Calculated properties

- HfNI, sheet, -1% equibiaxial in-plane strain: HSEsol IP 5.45 eV
- MnFe₆Pt₂Pd (space group P4mm), +0.5% strain applied along the [001] axis: GGA-PBEsol average DOS within approximately ±0.2 eV of the Fermi level 0.896 states/eV per atom, spin polarisation near the Fermi level -15.89 %, largest single-site spin moment (m_max) 2.885 Bohr magnetons, energy relative to the unstrained structure 0.120 meV atom⁻¹, stress along the uniaxial loading direction (positive for tension) 0.626 GPa
- rocksalt LiCl, at 12 GPa: r²SCAN length of lattice vector a 4.750 Å, crystallographic density Dx 2.627 g/cm3, average nearest-neighbor distance 2.375 Å, smallest first-neighbour distance of lithium 2.375 Å, maximum first-shell bond length around lithium 2.375 Å, change in cell volume -18.80 % [experiment: LiCl (NaCl structure, Fm-3m) at ambient pressure: a = 5.14 Å (298 K); LiCl (rock salt, Fm-3m) at ambient pressure: density = 2.068 g/cm³ (295 K, X-ray density)]
- NbWO₄ (space group Cmmm), -2.4% [100] uniaxial strain, lateral dimensions fixed: r²SCAN energy relative to the unstrained structure 14.69 meV atom⁻¹, stress along the uniaxial loading direction (positive for tension) -17.72 GPa
- cubic perovskite AlBiO₃ (space group Pm3̄m): revPBE Poisson's ratio (Voigt–Reuss–Hill average) 0.245, longitudinal wave velocity of the polycrystalline aggregate 6.185 km/s, aggregate shear-wave velocity VS 3.593 km/s, Debye temperature ΘD from the average sound velocity 531.9 K
- SiC₇ (space group P4̄3m): GGA-PBE crystallographic density Dx 3.368 g/cm3, average nearest-neighbor distance 1.634 Å, length of lattice vector a 3.810 Å, ⟨d⟩ from the C site to its 4 NNs 1.637 Å
- Nb₂WMo (space group Pmm2): GGA-PBE length of lattice vector a 3.228 Å, lattice constant b 4.566 Å, unit cell dimension c 9.168 Å, crystallographic density Dx 11.44 g/cm3, average nearest-neighbor distance 2.775 Å, smallest first-neighbour distance of niobium 2.786 Å
- monoclinic ZrO2 (space group P21/c), +3% biaxial strain in the (001) plane: BLYP (remark: doubtful) average electron effective mass 1.62 m_0
- SnCu3O4 (space group P2/m), at 1.5 GPa: WC net magnetic moment μ 0.12 μB/atom
- InGaAs₂ (space group P3m1), under biaxial strain of +0.75% in the (112̄0) plane: mBJ computed lowest direct bandgap 0.472 eV [experiment: unstrained Ga0.5In0.5As (alloy, F-43m): band gap = 0.75 eV]
- cubic perovskite TlNiF3 (space group Pm-3m): RPBE net magnetic moment μ 0.00 μB/atom [experiment: TlNiF3 (6H, P63/mmc): saturation moment per atom = 0.084 μB (77 K)]
- 3R-MoS2 (space group R3m): HSE06@PBE computed band gap Eg 1.26 eV
- Na₃VAs₂Cl₂ (space group Fmm2): GGA-PBE cell volume per atom 29.7 Å³ per atom
- Cu₂InAlO₄ (space group C2/m), -0.8% strain applied along the [010] axis: LDA computed lowest direct bandgap 1.346 eV
- In₂SeS (space group P6̄m2), under biaxial strain of -0.8% in the (0001) plane: PBE+D3 directional harmonic mean hole mass ⟨1/mh*⟩⁻¹ 0.186 m_0, energy relative to the unstrained structure 0.988 meV atom⁻¹, avg. in-plane stress (+ = tension) -0.640 GPa
- NaAgVF₆ (space group P1): PBE+U heat of formation -2.71 eV per atom
- Ag₂NiSn (space group Pm): GGA-PBE crystallographic density Dx 9.330 g/cm3, average nearest-neighbor distance 2.672 Å, length of lattice vector a 5.590 Å, lattice constant b 4.476 Å, unit cell dimension c 5.638 Å, lattice parameter β (conventional cell) 97.27 deg
- MgSn₃O₄ (space group Amm2): PET-OMat-S (machine-learned potential) (remark: without LO-TO splitting) top zone-centre optical mode 500 cm-1
- PbCdI4 (space group P3m1), +3.6% biaxial strain in the (0001) plane: LDA (remark: without LO-TO splitting) top zone-centre optical mode 132 cm-1
- Ca₂Mg₂OF₆ (space group Pmmn), +2% (001) biaxial strain, out-of-plane dimension fixed: GGA-PBEsol average nearest-neighbor distance 2.100 Å, smallest first-neighbour distance of oxygen 2.020 Å, maximum first-shell bond length around oxygen 2.275 Å
- MgCd2ZnTe4 (space group Cm): LDA computed band gap Eg 0.78 eV
- Co3Te4 (space group Fd-3m), +2% biaxial strain in the (001) plane: SevenNet-l3i5 (machine-learned potential) cell volume per atom 21.6 Å³ per atom
- Rb₂PtC₂ (space group P3̄m1): SevenNet-0 (machine-learned potential) elastic constant C44 4.53 GPa, Poisson's ratio (Voigt–Reuss–Hill average) 0.315
- La₃Pb (space group Pm3̄m): GGA-PBEsol cell volume per atom 30.9 Å³ per atom